Simulation summary

An O atom (bonded to 3 In; 3.04 Å from the defect) at an O vacancy holding one H (charge -1; as H on metal; the missing O was bonded to 2 In and 1 Ga; nearest metals In at 1.8 Å, Ga at 2.1 Å, In at 2.4 Å, In at 3.5 Å and Ga at 3.5 Å) in a-InGaZnO₄ (cooling rate 270 K/ps) was studied in DFT (r2SCAN) (remark: such values missed their lab check; a learned potential made the glass; it may ionize in a larger cell; metals trap two of the electrons, and in HSE06 such forms are almost never as stable as charge +1), where its ¹⁷O NMR quadrupolar coupling parameter C_Q equals 4.74 MHz and its asymmetry ηQ of the quadrupole coupling tensor equals 0.40.